We ran r2SCAN meta-GGA on Mg3Hg2Be5F20 in Fddd and found that its crystallographic density Dx is 4.60 g cm⁻³, its energy above the convex hull of competing phases is 55 meV per atom and its E_coh per atom is 4.59 eV atom⁻¹.
When Hf3NbO in #221 is calculated with r2SCAN meta-GGA, the crystallographic density Dx is 12.24 g cm⁻³, the energy above the convex hull of competing phases is 80 meV per atom, the E_coh per atom is 6.81 eV atom⁻¹ and the Fermi-level density of states is 0.48 per eV per atom.
When C2Tl2Y3 in #166 is calculated with r2SCAN meta-GGA, the crystallographic density Dx is 7.51 g cm⁻³, the energy above the convex hull of competing phases is 86 meV per atom, the E_coh per atom is 4.94 eV atom⁻¹ and the Fermi-level density of states is 0.46 per eV per atom.
We ran r2SCAN meta-GGA on K2O3Ti in #63 and found that its crystallographic density Dx is 3.04 g cm⁻³ and its E_coh per atom is 5.14 eV atom⁻¹. Measurements on K2O3Ti (Cmcm) find a density of 3.1 g/cm³.